When a (11-22)-oriented CaPt6Ga4 surface (P-6m2) is calculated with r²SCAN, the surface energy is 1.4 J/m2.

We ran r2SCAN+rVV10 on the (01-15) surface of Ba3Bi2O8 (R-3m) and found that its ionization energy is 6.0 eV.